Simulation summary

a-InGaZnO (In:Ga:Zn = 3:1:1), In atom (neighbours O at 2.07, 2.09, 2.10, 2.18, 2.20 and 2.55 Å; nearest metal In at 3.01 Å; 2.95 Å from the defect) at interstitial H (charge +1; as a hydroxyl; nearest metals In at 2.4 Å, Zn at 2.6 Å, In at 2.6 Å, In at 2.9 Å and Ga at 3.0 Å) | LAK on r2SCAN geometries (remark: such values missed their lab check, which had only other elements; a learned potential made the glass) | ¹¹⁵In quadrupole coupling C_Q (eQV_zz/h) -239 MHz | quadrupolar asymmetry 0.81
gaseous Ga(SH), name: (sulfanyl)gallium | binary-encounter-Bethe (BEB) theory on G0W0 levels//ωB97X-D3(BJ) (remark: not checked against measurements) | peak position of the electron-impact ionization cross section 60 eV
MgCl2(10-14), ligand transfer Cl* + Zn(C2H5)2 → C2H5* + ZnCl(C2H5), which hands C2H5 to a top Mg atom (originally bonded to 5 Cl), 1.56 nm² surface cell | rev-vdW-DF2//r2SCAN+rVV10 (remark: r2SCAN+rVV10 missed its lab check on barriers; a lower path may exist; the product has a lower form; the saddle may be that of another motion) | overall barrier including desorption (largest rise from any state to a later one) 1.91 eV
8-cation-layer unsupported (100) slab of anatase TiO2 (space group I41/amd), 2×1 periodicity, peroxide formed by adding 3 O to each face per 72 Å² cell | one-shot HSE06 on r2SCAN+rVV10 orbitals and geometries (remark: this method missed its lab check; the k-mesh can miss a band edge) | IP (bulk VBM, average of both sides) 8.35 eV